One CH4 molecule in a-SiOCN (11 at.% H, Si40O40N18C10H14 supercell) (diffusion bottleneck of a single cell, in an Si7N2O5 ring, centered 1.83 Å from the closest atom of the guest-free glass, closest contact d(H–O) = 1.96 Å) was studied in r²SCAN+rVV10 (remark: not checked against measurements; the glass is a bond-switching model), where its activation energy for permeation, from the gas phase to the top of the easiest path through the glass equals 2.99 eV, its diffusion barrier (highest point on the lowest-barrier path through the glass, relative to the lowest-energy site) equals 3.37 eV and its zero-point energy correction to the permeation barrier equals 0.18 eV. Within r²SCAN+rVV10, one Ar atom in phosphosilicate glass (PSG) with P:Si = 1:8 (Si32P4O74 model) (remark: not checked against measurements; the glass is a bond-switching model) is found to have a median Ea for permeation (highest transition state on the easiest route through the glass vs. the free gas, n = 5 cells) of 1.03 eV, a median ZPE-corrected permeation barrier over 5 cells, from the free gas to the highest point of the easiest path through the amorphous network of 1.06 eV, a median diffusion barrier over 5 cells (highest point on the lowest-barrier path through the glass, relative to the lowest-energy site) of 1.27 eV and an E_top − E_site for diffusion, ZPE included (highest point of the easiest path through the glass above the lowest-energy site, 5-cell median) of 1.29 eV. Within r²SCAN+rVV10, one Ar atom in a-Si:H (10% H, H12Si108 cell) (passing through the 16-membered silicon ring at one cell's bottleneck, centered 1.36 Å from the nearest atom of the glass before gas insertion, closest approach Ar to H 2.23 Å) (remark: not checked against measurements; a learned potential made the glass) is found to have an activation energy for permeation, from the gas phase to the top of the easiest path through the glass of 1.99 eV, a diffusion barrier (highest point on the lowest-barrier path through the glass, relative to the lowest-energy site) of 1.83 eV and a zero-point energy correction to the permeation barrier of 0.02 eV. Within r²SCAN+rVV10, one CO2 molecule in amorphous Si4O5N2 (at one cell's bottleneck, in a ring of 7 Si, 3 N and 4 O atoms, centred 2.2 Å from the nearest atom of the undisturbed glass, closest contact O to O 2.42 Å) (remark: not checked against measurements; a learned potential made the glass; for the intact gas, which may also react with the glass) is found to have an activation energy for permeation, from the gas phase to the top of the easiest path through the glass of 2.51 eV, a diffusion barrier (highest point on the lowest-barrier path through the glass, relative to the lowest-energy site) of 2.97 eV and a zero-point energy correction to the permeation barrier of 0.06 eV.